{"compound": "B₂Ru₅Sc₂W", "space_group": "P4/mbm", "method": "DFT-r2SCAN", "Re(ε) at 633 nm": 19, "Im(ε) at 633 nm": 26}
{"compound": "C₃₀H₃₇NO₆", "space_group": "P1", "method": "r2SCAN+rVV10", "V/N [Å³ per atom]": 8.1}